Calculated properties

compound, space group, system, theory, remark, result
Pt, Fm-3m, "Sb on Pt's site at the 1/2⟨110⟩ 60° dislocation, Burgers vector 1/2⟨110⟩, line along ⟨110⟩, glide plane (111), one defect per 8.3 Å of line", r²SCAN on PBEsol geometries, this method missed its lab check in other metals, binding energy to the dislocation (positive = attractive) 0.73 eV
SiC, F-43m, "interstitial N at the C core of the Lomer edge dislocation, Burgers vector 1/2⟨110⟩, line along ⟨110⟩, glide plane (001), core structure: 5/7 ring, one defect per 12.3 Å of line", HSE06 on r²SCAN geometries, "the same calculation in r2SCAN missed its lab check in Si; may be much too strong, as the cell's other dislocations add to the shear; the core shifts or is rebuilt, so it depends on the defects' spacing; the crystal between the cell's cores is strongly sheared", "defect–dislocation binding energy for q = 0, positive for attraction 3.30 eV"
InP, F-43m, "interstitial H at the P core of the perfect 60° dislocation, Burgers vector 1/2⟨110⟩, line along ⟨110⟩, glide plane (111), core structure: glide set, with a 5/7 ring and a single period, one defect per 16.7 Å of line", dielectric-dependent r²SCAN hybrid on r²SCAN geometries, "the same calculation in r2SCAN missed its lab check in Si; includes the potential of a charged line, which depends on the cell", "defect–dislocation binding energy for q = +1, positive for attraction 1.52 eV"
GaN, P63mc, "Ni on Ga's site at the perfect basal screw dislocation, Burgers vector 1/3⟨11-20⟩, line along ⟨11-20⟩, core structure: shuffle set, in the middle of a six-membered ring, one defect per 12.7 Å of line", dielectric-dependent r²SCAN hybrid on r²SCAN geometries, the same calculation in r2SCAN missed its lab check in Si, "segregation energy from the bulk (charge state 0) to the dislocation core (charge state -1), Fermi level at mid-gap, sign chosen so that positive means attraction 0.93 eV"
cubic Si, Fd-3m, "O_Si at the 30° Shockley partial, Burgers vector 1/6⟨112⟩, line along ⟨110⟩, glide plane (111), core structure: glide set, with its core atoms paired along the line, one defect per 15.4 Å of line", HSE06 on r²SCAN geometries, the same calculation in r2SCAN missed its lab check, "dislocation binding energy for a Fermi level 0.16 eV above the valence band maximum, positive if attractive 1.87 eV; dislocation binding energy for a Fermi level 1.11 eV above the valence band maximum, positive if attractive 1.58 eV"
cubic AlAs (aluminum arsenide), F-43m, "As-site Si in the core of the 30° As-core Shockley partial, Burgers vector 1/6⟨112⟩, line along ⟨110⟩, glide plane (111), core structure: glide set, with its core atoms paired along the line, one defect per 16.1 Å of line", r2SCAN, "this method missed its lab check in Si; includes the potential of a charged line, which depends on the cell", "dislocation binding energy for a Fermi level 0.69 eV above the valence band maximum, positive if attractive 0.90 eV; dislocation binding energy for a Fermi level 1.05 eV above the valence band maximum, positive if attractive 0.90 eV"
cubic Nb, Im-3m, "Mn solute substituting for Nb at the 71° mixed dislocation with Burgers vector 1/2⟨111⟩, 1/2⟨111⟩(110) slip system, dislocation line along ⟨111⟩, one defect every 8.5 Å along the dislocation", r²SCAN on PBEsol geometries, this method missed its lab check in other metals, binding energy to the dislocation (positive = attractive) 0.53 eV
GaAs, F-43m, "interstitial O at the Ga core of the Lomer edge dislocation, Burgers vector 1/2⟨110⟩, line along ⟨110⟩, glide plane (001), core structure: 5/7 ring, one defect per 16.0 Å of line", r2SCAN, "this method missed its lab check in Si; may be much too strong, as the cell's other dislocations add to the shear; the crystal between the cell's cores is strongly sheared", "dislocation binding energy for a Fermi level 0.24 eV above the valence band maximum, positive if attractive 1.63 eV; dislocation binding energy for a Fermi level 0.37 eV above the valence band maximum, positive if attractive 1.63 eV"
Ge, Fd-3m, "Co on Ge's site at the perfect screw dislocation, Burgers vector 1/2⟨110⟩, line along ⟨110⟩, core structure: glide set, reconstructed with a double period, one defect per 16.1 Å of line", r2SCAN, this method missed its lab check in Si; the clean dislocation would itself be charged, "binding energy to the dislocation, positive if they attract, Fermi level 48% of the way up the gap, charge -1 at the core and -2 in the bulk 0.77 eV"
cubic AlSb (aluminum antimonide), F-43m, "Sb-site Si at the 30° Al-core Shockley partial, Burgers vector 1/6⟨112⟩, line along ⟨110⟩, glide plane (111), core structure: glide set, with its core atoms paired along the line, one defect per 17.5 Å of line", r2SCAN, "this method missed its lab check in Si; includes the potential of a charged line, which depends on the cell", "dislocation binding energy for a Fermi level 0.14 eV above the valence band maximum, positive if attractive 0.47 eV; dislocation binding energy for a Fermi level 1 eV above the valence band maximum, positive if attractive -0.05 eV"
cubic Al, Fm-3m, "Nb solute substituting for Al at the 60° dislocation with Burgers vector 1/2⟨110⟩, 1/2⟨110⟩(111) slip system, dislocation line along ⟨110⟩, one defect every 8.5 Å along the dislocation", r²SCAN on PBEsol geometries, "this method missed its lab check; only the best place tried, as it's hardly bound or is repelled", binding energy to the dislocation (positive = attractive) -0.01 eV
cubic GaSb (gallium antimonide), F-43m, "gallium vacancy in the core of the 90° Ga-core Shockley partial, Burgers vector 1/6⟨112⟩, line along ⟨110⟩, glide plane (111), core structure: glide set, with the double-period reconstruction, one defect per 17.3 Å of line", dielectric-dependent r²SCAN hybrid on r²SCAN geometries, "the same calculation in r2SCAN missed its lab check in Si; includes the potential of a charged line, which depends on the cell; an electronic state is unsure", "segregation energy from the bulk (charge state -3) to the dislocation core (charge state +1), Fermi level at mid-gap, sign chosen so that positive means attraction 0.99 eV"
cubic C, Fd-3m, "O_C at the 30° Shockley partial, Burgers vector 1/6⟨112⟩, line along ⟨110⟩, glide plane (111), core structure: glide set, with its core atoms paired along the line, one defect per 10.1 Å of line", r2SCAN, this method missed its lab check in Si, "dislocation binding energy for a Fermi level 0.07 eV above the valence band maximum, positive if attractive 3.05 eV; dislocation binding energy for a Fermi level 4.16 eV above the valence band maximum, positive if attractive 3.91 eV"
hexagonal AlN (aluminum nitride), P6_3mc, "interstitial Ni at the threading screw (c-type) dislocation, b = [0001], line direction [0001], lowest-energy core found, one defect every 10.0 Å along the line", dielectric-dependent r²SCAN hybrid on r²SCAN geometries, the same calculation in r2SCAN missed its lab check in Si, "segregation energy from the bulk (charge state +1) to the dislocation core (charge state 0), Fermi level at mid-gap, sign chosen so that positive means attraction 5.53 eV"
GaP, F-43m, "C on P's site at the Ga core of the 30° Shockley partial, Burgers vector 1/6⟨112⟩, line along ⟨110⟩, glide plane (111), core structure: glide set, with its core atoms paired along the line, one defect per 15.4 Å of line", HSE06 on r²SCAN geometries, "the same calculation in r2SCAN missed its lab check in Si; only the best place tried, as it's hardly bound or is repelled; includes the potential of a charged line, which depends on the cell", "segregation energy from the bulk (charge state -1) to the dislocation core (charge state +1), Fermi level at mid-gap, sign chosen so that positive means attraction 0.09 eV"